hybrid DFT (HSE06) gives monoclinic In$_{3}$AsS$_{3}$ (space group Cm) (uniaxially strained by +4.5% along [001], zero transverse strain) a calculated E$_{g}$ of 0.84 eV.
DFT (r2SCAN) predicts that cubic Al$_{3}$BN$_{4}$ (space group P$\bar{4}$3m) (under 4.5 GPa) has an ε(0) of 9.3.
TM predicts that rhombohedral Ba$_{2}$CoGa (space group R3m) (fixed Ba$_{2}$PtGa cell) has a DOS near E$_{F}$ (about ±0.2 eV) of 1.247 states/eV per atom.
DFT (r2SCAN) gives tetragonal BeCdO$_{2}$ (space group I$\bar{4}$2d) (under 4.5 GPa) a calculated minimum direct energy gap of 2.071 eV.
DFT (r2SCAN) predicts that tetragonal ordered In$_{0.5}$Ga$_{0.5}$Te (space group P4/mmm) (under 3 GPa) has a DOS near E$_{F}$ (about ±0.2 eV) of 0.418 states/eV per atom, a Drude plasma energy ħω_p averaged over directions of 6.151 eV, an in-plane Drude plasma frequency of 6.164 eV, an ω$_{p}$ ∥ c of 6.125 eV, a bulk resistivity × MFP, directional mean of 13.25 10⁻¹⁶ Ω m² and a ρ$_{0λ}$ within the basal plane of 13.30 10⁻¹⁶ Ω m².
hybrid DFT (HSE06) gives PdIn2 (space group I4/mcm) (-1.6% biaxial strain in the (100) plane) a lowest zone-centre optic mode frequency (negative when imaginary) of 73.98 cm⁻¹.
DFT (PBEsol) gives Pt2Zn2Ge (space group P-3m1) a heat of formation of -0.38 eV/atom.
HSE12s+SOC gives CsAg2RhF6 (space group R-3) (+0.8% uniaxial strain along [11-20]) a calculated minimum direct energy gap of 4.584 eV.
DFT (PBEsol) predicts that tetragonal ScPt$_{2}$Zn (space group I4/mmm) (-0.75% [100] uniaxial strain) (remark: without LO-TO splitting) has a top zone-centre optical mode of 273 cm⁻¹.
hybrid DFT (HSE06) gives tetragonal Ba$_{3}$Lu$_{2}$S$_{6}$ (space group I4/mmm) a calculated E$_{g}$ of 2.44 eV.
DFT (r2SCAN) gives monoclinic Cu$_{2}$Ga$_{2}$SeTe$_{3}$ (space group C2) (ε$_{biax}$ = -1.2% in the (001) plane) (remark: without LO-TO splitting) a top zone-centre optical mode of 228 cm⁻¹.
CHGNet 0.3.0 (machine-learned potential) gives PtCoO$_{2}$ delafossite (+2.25% shear, axes [0001] and [11$\bar{2}$0]) an energy difference ΔE with respect to the unstrained lattice of 0.582 meV atom⁻¹ and a shear stress of 0.794 GPa.
hybrid DFT (HSE06) predicts that Co2Mn3O8 (space group P63mc) (remark: not the ground state; doubtful: the cells may be in different spin or electronic states, so their differences needn't come from the stated change) has a net magnetization of 0.85 μ_B/atom.
rev-vdW-DF2 gives Nb2Pd (space group Fmmm) (+0.5% biaxial strain in the (100) plane) an atomic volume of 16.8 Å³ per atom.
DFT (r2SCAN) gives orthorhombic Y$_{2}$AgHgGa$_{4}$Al$_{2}$ (space group C222) an atomic volume of 19.4 Å³ per atom.
DFT (r2SCAN) predicts that tetragonal Hf$_{4}$Co (space group I4/m) (under 6 GPa) (remark: without LO-TO splitting) has a top zone-centre optical mode of 175 cm⁻¹.
DFT (PBEsol) gives Pb3Ge5 (space group Amm2) (+1.5% biaxial strain in the (010) plane) (remark: without LO-TO splitting) a top zone-centre optical mode of 236 cm⁻¹.
DFT (PBEsol) predicts that tetragonal LaOsSi$_{3}$ (space group I4mm) (ε$_{biax}$ = -2% in the (001) plane) has a DOS near E$_{F}$ (about ±0.2 eV) of 0.371 states/eV per atom, an energy difference ΔE with respect to the unstrained lattice of 10.02 meV atom⁻¹ and a mean in-plane stress σ$_{∥}$ (positive = tensile) of -4.687 GPa.
SOGGA gives monoclinic ordered Sn$_{0.75}$Ge$_{0.25}$Te (space group Pm) (remark: doubtful: it includes the strain energy of another functional's geometry) a heat of formation of -0.19 eV/atom.
DFT-LDA predicts that IrCo (space group Fddd) has a net magnetization of 0.39 μ_B/atom.
hybrid DFT (HSE06) gives orthorhombic HfMoB$_{2}$ (space group Amm2) a DOS near E$_{F}$ (about ±0.2 eV) of 0.091 states/eV per atom.
hybrid DFT (HSE06) gives tetragonal La$_{6}$MnZnN$_{2}$ (space group I4/mmm) (ε$_{biax}$ = +2.4% in the (110) plane) a calculated E$_{g}$ of 0.00 eV.
MACE-MPA-0 (machine-learned potential) predicts that orthorhombic Ba$_{4}$LiAg$_{3}$P$_{4}$ (space group Imm2) has an atomic volume of 26.1 Å³ per atom.
HSEsol gives galena (PbS) (space group Fm$\bar{3}$m) (-1.5% [110] uniaxial strain) a calculated minimum direct energy gap of 0.664 eV. Experiment gives unstrained PbS (rocksalt, Fm-3m) a smallest direct gap of 0.41 eV (300 K).
PET-OMat-S (machine-learned potential) gives cubic ordered V$_{3}$Ge$_{0.5}$Si$_{0.5}$ (space group Pm$\bar{3}$) a heat of formation of -0.40 eV/atom.
DFT (r2SCAN) gives hexagonal MnCoGe (space group P6$_{3}$/mmc) a heat of formation of -0.20 eV/atom.
PBE0 predicts that monoclinic Bi$_{2}$S$_{2}$Te (space group C2/m) (+0.75% [100] uniaxial strain) has a calculated E$_{g}$ of 2.26 eV.
DFT (PBEsol) gives cubic CaIn$_{3}$ (space group Fm$\bar{3}$m) an atomic volume of 26.0 Å³ per atom.
DFT (PBEsol) predicts that La2ZnO4 (space group I4/mmm) has an elastic tensor component C$_{13}$ of 63.88 GPa, an elastic tensor component C$_{33}$ of 210.1 GPa, an elastic tensor component C$_{44}$ of 39.82 GPa, a Poisson's ratio (Hill) of 0.315, a longitudinal wave velocity of the polycrystalline aggregate of 5.607 km s⁻¹ and a polycrystalline shear wave velocity of 2.914 km s⁻¹.
DFT (r2SCAN) predicts that Mg2SeTe (space group R-3m) has an atomic volume of 23.3 Å³ per atom.
DFT (r2SCAN) gives tetragonal WNi$_{3}$In$_{2}$ (space group P4/mmm) an atomic volume of 14.4 Å³ per atom.
BLYP predicts that rhombohedral CdZn$_{4}$SeTe$_{4}$ (space group R3m) (ε$_{biax}$ = +2.4% in the (10$\bar{1}$0) plane) (remark: doubtful: the gap is so narrow that the bands may be crossed or inverted) has a calculated E$_{g}$ of 0.09 eV.